DFT results

## MnTaSi (Ima2, no. 46)
PBE results
V/N: 13.7 Å3/atom

## Al₃In₂CuO₈ (Cm, no. 8), +1.6% biaxial strain parallel to (001), zero out-of-plane strain
PBE results
density of states N(E) averaged over approximately EF ± 0.4 eV: 0.113 states/eV per atom
spin polarization P close to the Fermi level: -24.79 %
highest spin magnetic moment among all atomic sites: 0.104 μB
strain-induced change in total energy: 5.942 meV/atom
average in-plane stress (tensile positive): 5.418 GPa